DFT results

r2SCAN predicts that AlOF [#160] has a calculated density of 3.36 g/cm3, an energy above the convex hull of competing phases of 96 meV atom⁻¹ and a cohesive energy of 5.90 eV atom⁻¹. r2SCAN predicts that LaCo5H4 (lanthanum cobalt hydride) [#65] has a calculated density of 7.33 g/cm3, an energy above the convex hull of competing phases of 217 meV atom⁻¹, a cohesive energy of 3.80 eV atom⁻¹ and a D(EF) of 0.32 per eV per atom. r2SCAN gives intermetallic BaAu4Ga4 [#97] a calculated density of 10.24 g/cm3, an energy above the convex hull of competing phases of -9 meV atom⁻¹, a cohesive energy of 3.47 eV atom⁻¹ and a D(EF) of 0.17 per eV per atom. r2SCAN+rVV10 predicts that Rb4BaAs2 (rubidium barium arsenide) [#62] has a calculated density of 3.53 g/cm3, an energy above the convex hull of competing phases of 37 meV atom⁻¹ and a cohesive energy of 2.30 eV atom⁻¹. PBE gives Cs2WF6 [C2/m] a calculated density of 5.06 g/cm3, an energy above the convex hull of competing phases of -4 meV atom⁻¹ and a cohesive energy of 4.52 eV atom⁻¹. r2SCAN predicts that Mn2O3 [Im-3] has a calculated density of 5.31 g/cm3, an energy above the convex hull of competing phases of 58 meV atom⁻¹, a cohesive energy of 5.01 eV atom⁻¹ and a D(EF) of 0.13 per eV per atom. As measured, Mn2O3 (Ia-3) has a cohesive energy of 2267.9 kJ/mol (enthalpy of atomisation at 298 K). As measured, Mn2O3 (cubic, Ia-3) has a density of 4.81 g/cm³ (specific gravity). r2SCAN+rVV10 gives CuAu-ordered GaCuS2 a calculated density of 4.47 g/cm3, an energy above the convex hull of competing phases of 10 meV atom⁻¹ and a cohesive energy of 4.03 eV atom⁻¹. Experimentally, GaCuS2 (gallite, I-42d) has a density of 4.2 g/cm³. rev-vdW-DF2 predicts that GeNCl [Pca21] has a calculated density of 3.40 g/cm3 and an energy above the convex hull of competing phases of 8 meV atom⁻¹. r2SCAN predicts that Ca2Ge [Pnma] has a calculated density of 3.04 g/cm3, an energy above the convex hull of competing phases of -74 meV atom⁻¹ and a cohesive energy of 3.41 eV atom⁻¹. PBE gives intermetallic LaUIr2 [#166] a calculated density of 13.42 g/cm3, an energy above the convex hull of competing phases of 33 meV atom⁻¹, a cohesive energy of 6.87 eV atom⁻¹ and a D(EF) of 2.10 per eV per atom. r2SCAN gives Bi2O2Se [#139] a calculated density of 9.42 g/cm3, an energy above the convex hull of competing phases of -49 meV atom⁻¹ and a cohesive energy of 3.58 eV atom⁻¹. PBE predicts that PaUMo2B6 (protactinium uranium molybdenum boride) [#187] has a calculated density of 10.10 g/cm3, an energy above the convex hull of competing phases of 65 meV atom⁻¹, a cohesive energy of 6.85 eV atom⁻¹ and a D(EF) of 0.81 per eV per atom.